[LAK ΔSCF on r2SCAN geometries] low-density amorphous structure of InGaZnO4 at 4.75 grams per cubic centimetre, In atom (neighbours O at 2.07, 2.16, 2.20, 2.27, 2.27 and 2.31 Å; nearest metal Ga at 2.99 Å), melt-quench model no. 5, without defects (remark: not checked against measurements; a learned potential made the glass): In 3d core-level shift (CLS) from the mean In binding energy in the pristine film = -0.13 eV